ZrNb2C3 (Immm), (010) surface, 4.5 Å film | PBEsol+DMFT | long-time d-shell moment in the paramagnet (maximum over sites) 0.056 μB | max. d-shell μ_inst 1.662 μB | ratio of the quasiparticle effective mass to the band mass 1.051
LaMo2O8Rb (P4/nnc, tetragonal), neutral O-site vacancy, 24-atom supercell | HSE06 | mean outward NN displacement Δr around the defect 0.259 Å | maximum change in position of a host atom 0.262 Å
MnNi3Ga (C2/c) | PBEsol | longitudinal sound velocity vl (polycrystalline) 5.697 km s⁻¹ | transverse sound velocity vt of the polycrystalline aggregate 2.902 km s⁻¹ | Debye temperature from elastic constants 432.2 K
RhPdZnGa (F-43m), (110) surface, 12.7 Å film | vdW-DF3-opt1 | WF 5.03 eV
BiSiTe3, neutral Si on the Bi site in a sheet, 30-atom supercell | r2SCAN | WF 4.99 eV
CoCu2Sc3 (Cmmm, orthorhombic), (010) slab, film 20.2 angstroms in thickness | SevenNet-0 (machine-learned potential) | surface energy 0.99 J m⁻²
VW8 (I4/mmm, tetragonal), (110) slab, film 6.6 angstroms in thickness | HSE06 | electronic DOS in a window of about ±0.2 eV centered on the Fermi energy 0.687 states/eV per atom
wurtzite-stannite Cu2S4SnZn, I atom occupying a S lattice site (site 3 of 3), 1/16 substitution | SOGGA (remark: doubtful: it includes the strain energy of another functional's geometry) | energy of substitution 1.07 eV
Ag2CrPd9 (P4/mmm, tetragonal), Mo atom occupying a Cr lattice site, 1/4 substitution | BEEF-vdW (remark: not the ground state; doubtful) | total spin magnetic moment of the cell 9.067 μB
WAl12 (Im-3), Ti substituting for W, 1 in 4 | HSE06 | energy of substitution 0.53 eV
Hg3STe2 (Imm2, orthorhombic), (010) slab, film 6.7 angstroms in thickness | PBEsol | theoretical lowest direct band-gap energy E_dir 0.767 eV
BiO3Sr (R3, rhombohedral) | LDA (remark: doubtful: it includes the strain energy of another functional's geometry) | formation energy per atom -2.12 eV per atom